Calculated properties

r2SCAN ΔSCF gives a Zn atom (with a share of the trapped electrons; neighbours O at 1.98 and 2.07 Å; H at 1.69 Å; nearest metal Ga at 2.58 Å; 1.67 Å from the defect) at an O vacancy with one H 2.9 Å away (charge -1; as H on metal; the missing O was bonded to 1 Ga and 3 Zn; the metals nearest to the vacant site are Zn at 1.7 Å, Ga at 1.7 Å, Zn at 1.7 Å, Zn at 2.6 Å and Zn at 2.9 Å) in amorphous In-Ga-Zn oxide (In:Ga:Zn = 1:3:6) (remark: not checked against measurements; a learned potential made the glass; metals trap two of the electrons, and in HSE06 such forms are almost never as stable as charge +1; without the cell's charged background, about 0.2 eV higher per unit of positive charge) a core-level Zn 2p binding-energy shift (relative to its element's mean in the defect-free film) of 0.19 eV.

r2SCAN+rVV10 predicts that erbium-doped Hf0.5Zr0.5O2 in the polar Pca2_1 phase, Er on 6.25% of cation sites with compensating V_O on 1.56% of O sites (biaxially strained (+2%) (001) film, single Hf15Zr15Er2O63 SQS, coherent polarization reversal by exchange of the polar and nonpolar spacer layers) (remark: this method missed its lab check; the path passes a structure below both polar states; probably an upper bound; real films switch at far lower fields) has an intrinsic coercive field from the path's steepest slope (forward) of 21.8 MV/cm and an intrinsic coercive field from the path's steepest slope (backward) of 17.9 MV/cm.

rev-vdW-DF2//r2SCAN+rVV10 gives the reaction (O)2Zr(NMe2)2* + H2O → (O)2Zr(NMe2)(OH)* + HNMe2 (co-reactant's ligand exchange; following O-H* + Zr(NMe2)4 → O-Zr(NMe2)3* + HNMe2 and then O-H* + O-Zr(NMe2)3* → (O)2Zr(NMe2)2* + HNMe2; the grafted Zr is bonded to two O and one OH of the surface) on amorphous SiO2 with 4.1 OH per nm² (1.45 nm² cell) (remark: r2SCAN+rVV10 missed its lab check on barriers; a barrierless path may exist; one patch of a glass that a learned potential made) an activation barrier (from the adsorbed state) of 0.33 eV, a transition-state energy (relative to the separated reactants) of -0.40 eV, a reverse barrier (from the adsorbed products) of 1.17 eV and an overall barrier (largest rise from any state to a later one, desorption included) of 1.07 eV.

r2SCAN+rVV10 gives the band of the Ru-C stretch of CH bonded to two C and Ru (mixed with the skeletal bend at CH bonded to two C and Ru; one mode per cell) at the reacting site after the step RuCp2 → Ru(C5H5)* + C5H5* on Ir(111) with 0.25 ML of O in fcc hollows, (2×2) (slab model with a cell area of 1.0 nm²) (remark: such values missed their lab check in r2SCAN+rVV10; the product may have lower forms) a harmonic wavenumber of 391 cm-1 and a harmonic wavenumber with D in place of H of 370 cm-1.